compound & symmetry & system & theory & largest persistent d-electron local moment in the paramagnet [μB] & largest instantaneous d-shell magnetic moment [μB] & quasiparticle mass renormalisation \\
\hline
TaNbSe2S2 & Cm & 1 + 1 superlattice & PBEsol+DMFT & 0.161 & 1.691 & 1.069 \\